{"compound": "LuPb₂", "space_group": "I4/mmm", "system": "(1 0 0) slab, 11.5 Å film", "method": "vdW-DF2", "remark": "doubtful: it includes the strain energy of another functional's geometry", "E_surf [J/m²]": 0.54}
{"compound": "Ti₆CSb₂", "space_group": "Fm3̄m", "system": "(1 1 1) slab, 19.1 Å film", "method": "DFT-HSE06", "remark": "doubtful: it includes the strain energy of another functional's geometry", "E_surf [J/m²]": 1.41}